Calculated properties

Crystal	Case	Method	Remark	Result
bare AlN(10-10)	Cl atom (bonded to Si; one of 2 alike) of intact adsorbed SiHCl3, coverage 1.08 per nm²	r²SCAN ΔSCF on r²SCAN+rVV10 geometries	not checked against measurements; partly dissociated, with a bond stretched by over 18%; at best metastable, as a reacted form is lower	Cl 2p3/2 binding energy shift relative to Cl bonded to Si in gas-phase SiHCl₃ -1.79 eV; initial-state contribution to the Cl 2p3/2 core-level shift relative to Cl bonded to Si in gas-phase SiHCl₃ -0.42 eV; final-state effect on the Cl 2p3/2 core-electron binding energy shift from Cl bonded to Si in gaseous SiHCl₃ -1.37 eV
clean Cu(111) surface	Cl atom (bonded to Al, and to Cu of the surface; Cl-Al 2.20 Å, Cl-surface Cu 2.60 Å) of intact adsorbed Al2Cl6, θ = 1.14 nm⁻²	r²SCAN ΔSCF on r²SCAN+rVV10 geometries	not checked against measurements; partly dissociated, with a bond stretched by over 18%; at best metastable, as a reacted form is lower	ΔBE(Cl 2p3/2) vs. Cl bonded to Al in Al₂Cl₆(g) (adsorbate-free surface work function Φ added) -2.76 eV; Cl 2p3/2 BE shift, initial-state part (adsorbate-free surface WF added, reference: Cl bonded to Al in gas-phase Al₂Cl₆) -0.01 eV; Cl 2p3/2 BE shift due to final-state effects, referenced to Cl bound to Al in Al₂Cl₆ vapor (WF of the adsorbate-free surface added to the BE) -2.75 eV
dried amorphous SiO2, with strained, exposed Si and 1.4 free OH per nm²	Cl atom (bonded to Hf, and to Si of the surface; Cl-Hf 2.69 Å, Cl-surface Si 2.26 Å) of intact adsorbed HfCp2Cl2, coverage 0.69 per nm²	PBEsol ΔSCF on r²SCAN+rVV10 geometries	not checked against measurements; one small patch, and a learned potential made the glass; the surface is metastable, as it has a lower form	core-level Cl 2p3/2 binding-energy shift (relative to Cl bonded to Hf in gaseous HfCp2Cl2) 1.33 eV
clean β-Ga₂O₃(010) surface	Cl atom (in Cl3Zr; bonded to Zr) of reacted ZrCl4 (split into Cl3Zr (on Ga and O) and Cl (on Ga)), θ = 0.73 nm⁻²	PBEsol ΔSCF on r²SCAN+rVV10 geometries	not checked against measurements; the surface is metastable, as it has a lower form; other products may be lower	Cl 2p3/2 binding energy shift relative to Cl bonded to Zr in gas-phase ZrCl₄ -2.29 eV
clean (1̄11)-oriented monoclinic HfO₂ surface	Cl atom (in Cl3Ti; bonded to Ti, and to 2 Hf of the surface) of the adsorbed product of the step TiCl3* → TiCl2* + Cl* (earlier: TiCl4 dissociates at its bond to Cl), θ = 0.76 nm⁻²	PBEsol ΔSCF on r²SCAN+rVV10 geometries	not checked against measurements; the product may have lower forms	Cl 2p3/2 binding energy shift relative to Cl bonded to Ti in gas-phase TiCl₄ -2.22 eV
clean Al(111) surface	Cl atom (in Cl4W; bonded to W; one of 2 alike) of the adsorbed product of the step WCl5 → WCl4* + Cl*, θ = 0.91 nm⁻²	RPBE ΔSCF on r²SCAN+rVV10 geometries	not checked against measurements; the product may have lower forms	ΔBE(Cl 2p3/2) vs. Cl bonded to H in HCl(g) (adsorbate-free surface work function Φ added) -5.18 eV
surface-hydroxylated bixbyite-structured Y₂O₃(111) bearing 3.1 bridge-bonded OH per nm²	Cl atom (in Cl3Hf; bonded to Hf; accepting an H bond from O) of reacted HfCl4 (split into Cl3Hf (on O and Y) and Cl (on Y)), θ = 0.52 nm⁻²	r²SCAN ΔSCF on r²SCAN+rVV10 geometries	not checked against measurements; other products may be lower	Cl 2p3/2 binding energy shift relative to Cl bonded to Hf in gas-phase HfCl₄ -3.92 eV; initial-state contribution to the Cl 2p3/2 core-level shift relative to Cl bonded to Hf in gas-phase HfCl₄ -2.91 eV; final-state effect on the Cl 2p3/2 core-electron binding energy shift from Cl bonded to Hf in gaseous HfCl₄ -1.01 eV
clean W(110) surface	Cl atom (in Cl4W; bonded to W, and to W of the surface; one of 3 alike) of reacted WCl6 (split into Cl4W (on W) and 2 × Cl (on W)), θ = 0.88 nm⁻²	RPBE ΔSCF on r²SCAN+rVV10 geometries	not checked against measurements; other products may be lower	ΔBE(Cl 2p3/2) vs. Cl bonded to W in WCl₆(g) (adsorbate-free surface work function Φ added) -1.83 eV